Simulation summary

According to HSE06-D3(BJ)//r²SCAN+rVV10, the etch step (*N)3SiF + HF(g) + HF(g) → (*N)2SiF2 + *NH + HF(g) (HF breaking the Si-N back bond, with a second HF as the proton's relay) on amorphous Si3N4 surface with 4.3 F/nm² and 4.3 NH/nm² (cleavage of the 1.80 Å bond of the Si initially coordinated by F at 1.58 Å and N at 1.73, 1.77 and 1.80 Å, cell area 1.16 nm²) (remark: r2SCAN+rVV10 missed its lab check on barriers; a lower path may exist; its edge-sharing tetrahedra may be unusually reactive; one patch of a glass that a learned potential made; one site of one small amorphous model; the surface is metastable, as it has a lower form) has an E_act (adsorbed reactants → TS) of 1.54 eV, an ETS (relative to separated reactants) of 0.47 eV and a ΔE‡_rev (adsorbed products → TS) of 3.01 eV.
At the r²SCAN+rVV10 level, the etch step Cl2(g) → Cl (on a further H) + Cl (on the site's own Ge and its neighbour Ge), with the surface's Ge-Ge (the named bond) and Ge-Ge and Ge-H parted, which frees HCl (the first reaction of Cl2 near the Ge-Ge back bond of (*Ge)(*GeH)GeCl2; once the site has reacted with 1 HCl) on Ge(110) covered by 1 ML H (one per top Ge atom) (1.36 nm² slab cell) (remark: this method missed its lab check on barriers; a lower path may exist; another bond may react more easily) shows an E(TS) − E(adsorbed state) of 0.31 eV, an ETS relative to the separated reactants of 0.01 eV, an energy barrier for the back reaction of 1.33 eV and a maximum energy climb along the reaction path, from any state to a later one of 0.31 eV.
At the HSE06-D3(BJ)//r²SCAN+rVV10 level, the etch step (*O)2SiF2 + HF(g) + H2O(g) → (*O)SiF3 + *OH + H2O(g) (HF breaking the Si-O back bond, with H2O as the proton's relay; once the site has reacted with 1 HF) on amorphous SiO2 with 1.4 × 10¹⁴ free OH groups/cm² (site: Si, initial bonds: F 1.58 Å, F 1.58 Å, O 1.59 Å, O 1.60 Å, bond broken: 1.60 Å, cell area: 1.45 nm²) (remark: r2SCAN+rVV10 missed its lab check on barriers; a higher saddle may lie on the way; one patch of a glass that a learned potential made; one site of one small amorphous model; the saddle covers only a later part of the step; the saddle may be that of another motion; the surface is metastable, as it has a lower form) shows an E_act (adsorbed reactants → TS) of 0.49 eV and an ETS (relative to separated reactants) of -0.65 eV.